InGaZnO4 with an amorphous structure, In atom (neighbours O at 2.01, 2.03, 2.12 and 2.12 Å; nearest metal In at 3.02 Å; 2.21 Å from the defect) at an O vacancy (charge +1; the missing O was bonded to 2 In and 1 Ga; nearest metals In at 2.1 Å, In at 2.2 Å, Ga at 3.0 Å, In at 3.2 Å and Ga at 3.5 Å) by LAK on r2SCAN geometries (remark: a learned potential made the glass; it may ionize in a larger cell; this form is never the stable one in HSE06) => atomic s spin population ρs in the PAW sphere 0.013 electrons, p spin population ρp inside the atom's PAW sphere 0.008 electrons, l = 2 spin population in the atom's PAW augmentation sphere 0.006 electrons